First-principles data

SCAN+rVV10 gives NiSi in Pmmn a density of states N(E) averaged over approximately EF ± 0.2 eV of 0.252 states/eV per atom and a mean magnitude of the group velocity on the Fermi surface of 6.230 10⁵ m/s. SOGGA gives Ta4GaZnC2 in P-6m2 a volume per atom of 14.0 Å³ per atom. HSE gives Cu2HgSiSe4 in I-42m (-4.5% biaxial strain in the (001) plane) a computed band gap of 1.29 eV. PET-OMAD-S (machine-learned potential) gives SrPtP2 in P2/m a bulk elastic modulus of 76 GPa. B3PW91 gives Ba4SrTe5 in R-3m (+2.4% uniaxial strain along [0001]) a computed band gap of 2.77 eV. rVV10 predicts that 3R-Ta2CS2 in R-3m has a minimum optical phonon frequency ω_min at the Γ point (imaginary modes negative) of 106.6 cm-1. HSE06+BSE gives GaGeO3 in P-31m (on the lattice of GaSiO3) a refractive index n at 589 nm with electron-hole interaction of 1.905. r²SCAN gives Mn2PtGe in P4/mmm (-3.6% uniaxial strain along [100], other dimensions held) a mean NN distance of 2.705 Å, a shortest center-to-vertex distance in the Mn coordination polyhedron of 2.705 Å and a maximum distance from Mn to its first-shell neighbors of 2.755 Å. GGA-PBEsol gives rock-salt ZrC in Fm-3m (+3% biaxial strain in the (110) plane, other dimensions held) a minimum optical phonon frequency ω_min at the Γ point (imaginary modes negative) of 360.1 cm-1. optB86b-vdW gives HfPtAg2 in I4/mmm a ΔEf of -0.41 eV atom⁻¹. HSE predicts that K2TaRuO6 in Fm-3m (remark: not the ground state) has a highest spin moment of any atom of 2.046 μ_B. r²SCAN+SOC predicts that AlGaSe3 in Cc has a ΔEf of -0.84 eV atom⁻¹.